According to PBEsol+DMFT, Ca6Ni2PdIn3 (Cmmm) has a largest lasting moment of a d shell in the paramagnet of 0.087 μB, a largest instantaneous moment of a d shell of 0.873 μB and a mass enhancement of the quasiparticles of 1.089.

According to PET-MAD-S 1.6 (machine-learned potential), SnPb4Ge5 (R3m) (remark: without LO-TO splitting) has a highest zone-center phonon of 211 cm-1.

At the r2SCAN level, LaGa6AlN8 (P-42m) shows a formation energy of -0.73 eV/atom.

According to r²SCAN+SOC, Tl2CdGeS4 (I-42m) has a hole mass (harmonic mean over directions) of 0.767 m_e.

At the PBEsol level, ZrTa2Hf3 (P4/mmm) shows a calculated band gap of 0.00 eV.

According to WC, ZnPd2Cu (Fm-3m) (+1.6% biaxial strain in the (110) plane, other dimensions held) has a density of states within about 0.2 eV of the Fermi level of 0.182 states/eV per atom and a mean Fermi velocity of 9.182 10⁵ m/s.

At the HSE06 level, ZrTa3C4 (Pm-3m) shows a calculated band gap of 0.00 eV.

According to r²SCAN+SOC, LT-zirconium molybdate (+2% strain along the [001] axis, no transverse cell relaxation) has a calculated smallest direct gap of 3.784 eV.

At the MACE-MPA-0+D3(BJ) (machine-learned potential) level, BaB2HfO6 (R-3) (+2% uniaxial strain along [11-20], other dimensions held) shows a lowest optical phonon at the zone centre (negative if imaginary) of 68.07 cm⁻¹.

At the PBEsol level, Y4Co4InGa (C2/m) shows an energy of mixing from Y2Co2Ga and Y2Co2In in the Immm structure of 4.441 meV/atom, a Poisson's ratio (Hill average) of 0.329, a longitudinal speed of sound in a polycrystal of 4.676 km/s, a transverse speed of sound in a polycrystal of 2.362 km/s and an elastic Debye temperature of 298.9 K.

According to HSE06, SrCa3Cd2O6 (C2) has a density of 5.215 g/cm³, a mean distance to the nearest neighbour of 2.348 Å, a lattice constant a of 5.865 Å, a lattice constant b of 10.29 Å, a lattice constant c of 5.895 Å and a β of the conventional cell of 108.8 °.

At the HSE06 level, GeSi5 (I-4m2) (at 2 gigapascals) shows a calculated band gap of 1.09 eV.

According to AM05, TaAgGa (P4/nmm) (in the VAgGa lattice) has a calculated band gap of 0.00 eV.

At the PBEsol level, K3RbAg2Bi2 (Pm) (remark: doubtful) shows a mean electronic relative permittivity of 8.570 and a long-wavelength refractive index (mean over directions) of 2.928.

According to HSE06, Hf2PdCu (P4/mmm) has a density of states within about 0.2 eV of the Fermi level of 0.644 states/eV per atom and a mean Fermi velocity of 3.842 10⁵ m/s.

According to r2SCAN, FeAlGe (P4/nmm) (+6.75% shear strain between [110] and [001]) has a density of states within about 0.2 eV of the Fermi level of 0.508 states/eV per atom, an energy relative to the unstrained cell of 14.57 meV/atom and a shear stress of 4.916 GPa.

According to PBEsol, GeSi5N8 (F-43m) (at 4 gigapascals) has a lowest optical phonon at the zone centre (negative if imaginary) of 285.5 cm⁻¹, a mean lattice thermal conductivity at 300 K of 90.30 W/(m K) and a mean lattice thermal conductivity at 300 K with a single isotope of each element of 96.84 W/(m K).

According to HSE06, GdIr3Pt2 (P6/mmm) has a density of states within about 0.2 eV of the Fermi level of 0.528 states/eV per atom, a spin polarisation near the Fermi level of 4.09 %, a shear modulus (Hill average) of 108.9 GPa, a Young's modulus (Hill average) of 283.9 GPa, an elastic constant C11 of 362.9 GPa and an elastic constant C12 of 188.7 GPa.

According to PET-OMAD-S (machine-learned potential), La2AlPtGe2 (Pc) has a transverse speed of sound in a polycrystal of 2.179 km/s and an elastic Debye temperature of 256.0 K.

At the HSE12s level, FrGaTe2 (P63/mmc) shows a calculated band gap of 0.44 eV.

According to r2SCAN, rocksalt niobium monocarbide (uniaxially strained by +2.25% along [111]) has a lowest optical phonon at the zone centre (negative if imaginary) of 493.6 cm⁻¹.

According to r2SCAN, Ag2Cu (I4/mmm) has a lattice constant a of 2.820 Å, a lattice constant c of 11.59 Å, a density of 10.06 g/cm³ and a mean distance to the nearest neighbour of 2.701 Å.

At the r2SCAN level, Mg2Y2CuAu3 (I4mm) shows a volume of 19.9 Å³/atom.

According to r2SCAN, Mg3TiIr4 (P4/mmm) has a formation energy of -0.61 eV/atom.